First-principles data

PBEsol predicts that Mn<sub>4</sub>LiO<sub>8</sub> (space group R-3m) (uniaxially strained by +2% along [0001]) has a largest local spin magnetic moment μ<sub>spin</sub> of 2.313 Bohr magnetons, a strain energy of 0.667 meV atom⁻¹ and a σ<sub>uniaxial</sub> (tensile > 0) of 0.673 GPa.
BLYP predicts that Ni<sub>5</sub>Pt (space group Cmmm) (uniaxially strained by +1% along [001]) has a net magnetization of 0.60 Bohr magnetons per atom.
optB88-vdW gives In<sub>2</sub>Te<sub>5</sub> (space group I4/m) a CBM effective mass of 0.31 mₑ.
PBE predicts that L10 AuNi (alternating spin-up and spin-down (100) planes) has a V/N of 14.3 Å^3/atom.